First-principles data

Calculations on a nearest-neighbor Si_{C}–Ga_{Si} pair in 4H-SiC (4H polytype, charge 0, spin 1/2, on the hexagonal site of Si and the quasi-cubic site of C, about Cs symmetry, nucleus: C with 3 Si at 1.85 to 1.86 Å and 1 Ga at 1.95 Å, 3.28 Å from the atom with the most spin) with r2SCAN on HSE06 geometries (remark: in a test radical the isotropic part was over 25% off the all-electron value) yield a ¹³C isotropic hyperfine parameter a_iso of 8.73 MHz and a dipolar ¹³C hyperfine coupling constant T (A∥ = a_iso + 2T) of 4.82 MHz.
With PBEsol on HSE06 geometries, we obtain for Zn on C's site in C (Fd-3m) (charge +1, spin 3/2, about Td symmetry, nucleus: C with 4 C at 1.53 to 1.54 Å, 2.33 Å from the atom with the most spin, mean of 12 alike) a ¹³C isotropic hyperfine parameter a_iso of 6.47 MHz, a dipolar ¹³C hyperfine coupling constant T (A∥ = a_iso + 2T) of 1.78 MHz and a net spin within the atom's Voronoi cell of 0.039 electrons.
Calculations on a nearest-neighbor Ga_{Hf}–C_{O} pair in HfZrO₄ (Pc, no. 7) (polar orthorhombic phase, Hf and Zr in alternate (001) planes, charge 0, spin 1/2, on the O site with 2 Hf and 1 Zr at a mean 2.11 Å, about C1 symmetry, nucleus: C with 1 O at 1.44 Å, 1 Ga at 1.90 Å and 1 Zr at 2.31 Å, part of the defect and with the most spin) with HSE06 (remark: this charge is never the stable one) yield a ¹³C isotropic hyperfine parameter a_iso of 92.5 MHz, a dipolar ¹³C hyperfine coupling constant T (A∥ = a_iso + 2T) of 69.8 MHz, a net spin within the atom's Voronoi cell of 0.760 electrons, a net s-electron spin within the atom's projector augmented-wave sphere of 0.026 electrons and an integrated p spin density inside the atomic PAW sphere of 0.376 electrons.
With DD-PBE0 on HSE06 geometries, we obtain for a nearest-neighbor Cl_{O}–C_{Al} pair in α-Al₂O₃ (R3̄c, no. 167) (charge +1, spin 1/2, about C1 symmetry, nucleus: C with 3 O at 1.35 to 1.41 Å, part of the defect and with the most spin) a ¹³C isotropic hyperfine parameter a_iso of 620 MHz, a dipolar ¹³C hyperfine coupling constant T (A∥ = a_iso + 2T) of 79.3 MHz and a net spin within the atom's Voronoi cell of 0.699 electrons.
With PBEsol on HSE06 geometries, we obtain for a nearest-neighbor S_{O}–C_{O} pair in alpha-quartz SiO₂ (charge +1, spin 1/2, about C1 symmetry, nucleus: C with 1 S at 1.76 Å and 2 Si at 1.86 Å, part of the defect and with the most spin) a ¹³C isotropic hyperfine parameter a_iso of 57.1 MHz, a dipolar ¹³C hyperfine coupling constant T (A∥ = a_iso + 2T) of 61.1 MHz and a net spin within the atom's Voronoi cell of 0.662 electrons.